DFT results

r2SCAN gives Ti2AlN (P63/mmc) (Mₙ₊₁AXₙ structure, (0001) plane sheared along [1-100], remaining stresses relaxed to zero) an elastic strain energy per atom at a shear strain of 1.4% of 1.1 meV atom⁻¹, an elastic strain energy per atom at a shear strain of 3.5% of 6.9 meV atom⁻¹, an elastic strain energy per atom at a shear strain of 7% of 26.8 meV atom⁻¹, an elastic strain energy per atom at a shear strain of 10.5% of 57.4 meV atom⁻¹, an elastic strain energy per atom at a shear strain of 12.2% of 75.2 meV atom⁻¹ and an elastic strain energy per atom at a shear strain of 12.7% of 80.1 meV atom⁻¹.